First-principles data

Within transition-state theory on ωB97M-V//r²SCAN+rVV10, trichloro(cyclopentadienyl)hafnium adsorbed on a full inhibitor layer of (dimethylamino)trimethylsilane (bound by SiMe3(NMe2) + H* → SiC3H9* + C2H7N; 2.5 per nm²), less one molecule per cell, on amorphous HfO₂ with 6.7 OH/nm² (simulation cell cross-section 1.19 nm²) (remark: not checked against measurements; one patch of a glass that a learned potential made; with estimated vibrations) is found to have an activation energy for molecular desorption from the Arrhenius equation at 250 °C of 1.56 eV, a log10 of the rate coefficient for molecular desorption in s⁻¹ at 150 °C of 1.4, a log10 of the rate coefficient for molecular desorption in s⁻¹ at 250 °C of 4.9 and a log10 of the rate coefficient for molecular desorption in s⁻¹ at 350 °C of 7.3.